Experimentally, undoped BN (phase not stated) has a band gap of 5.8 eV (298 K). PBE0-1/3 gives the F_N defect in wurtzite BN (substitution level 1/36) a theoretical width of the largest electronic gap close to EF of 3.684 eV and a theoretical HOMO-LUMO gap of 3.535 eV.

TASK predicts that rhombohedral Al7P6As (R3m) has a theoretical width of the largest electronic gap close to EF of 2.167 eV and a theoretical HOMO-LUMO gap of 2.167 eV.

hybrid DFT (HSE06) gives the S_N defect (next to 1 B) in trigonal GaB3N3P (P3m1) (8.33% S doping) a theoretical width of the largest electronic gap close to EF of 1.016 eV and a theoretical HOMO-LUMO gap of 0.000 eV.

hybrid DFT (HSE06) gives a neutral Bi-on-S antisite (site 2 of 3) in a sheet of Bi5SbS3Te6 (30-atom cell) (remark: doubtful: the cells may differ in a second way, such as a distortion that only some of them made, so their differences needn't come from the stated change) a theoretical width of the largest electronic gap close to EF of 1.215 eV and a theoretical HOMO-LUMO gap of 0.000 eV.